formula; space group; case; method; remark; result
CdAlS2F; P4/mmm; -; DFT (PBEsol); -; "density of states within about 0.2 eV of the Fermi level 0.172 states/eV per atom; shear modulus (Hill average) 45.32 GPa; Young's modulus (Hill average) 118.0 GPa; elastic constant C11 166.4 GPa; elastic constant C12 87.41 GPa; elastic constant C13 36.46 GPa"
CeMg; Pm-3m; +2.4% uniaxial strain along [001]; MS2; doubtful; density of states within about 0.2 eV of the Fermi level 1.593 states/eV per atom
Ni4AuCuSn2; R-3m; +3% biaxial strain in the (0001) plane; PW91; -; density of states within about 0.2 eV of the Fermi level 0.534 states/eV per atom
Mn2CoCuSb2; P-4m2; +1.5% biaxial strain in the (100) plane; DFT (PBEsol); -; "density of states within about 0.2 eV of the Fermi level 0.288 states/eV per atom; spin polarisation near the Fermi level 90.21 %; largest spin moment on one atom 3.612 μB; energy relative to the unstrained cell 4.121 meV/atom; mean in-plane stress, positive in tension 2.659 GPa"